Computed values

When ordered Na$_{0.5}$Li$_{0.5}$O (Cmmm) is calculated with r²SCAN (remark: doubtful: the cell and its end members may not have kept one structure), the ΔE$_{mix}$ vs. P42/mnm LiO and P42/mnm NaO is 21.04 meV atom⁻¹.

We ran LDA on ordered Na$_{0.125}$Li$_{0.875}$O (Imm2) (remark: doubtful: it includes the strain energy of another functional's geometry) and found that its ΔE$_{mix}$ vs. P42/mnm LiO and P42/mnm NaO is 10.61 meV atom⁻¹.